First-principles data

At the GGA-PBE level, ordered MgSn<sub>0.25</sub>Ge<sub>0.25</sub>Si<sub>0.5</sub>N<sub>2</sub> (P1) shows an energy relative to the composition-weighted average of Mg<sub>2</sub>GeSiN<sub>4</sub> and Mg<sub>2</sub>SnSiN<sub>4</sub> in their P21 forms of 5.112 meV per atom.